DFT results

Compound  Case  Functional  Remark  Mean bond length of Sm [Å]  Effective coordination number of Sm  Mean bond length of Al [Å]  Effective coordination number of Al
4-layer hexagonal (4H) form of SmAlO3  stress-free, space group P31c  r2SCAN+rVV10  not checked against measurements; the 4H hexagonal cell's phonons weren't tested  2.473  7.6  1.882  5.9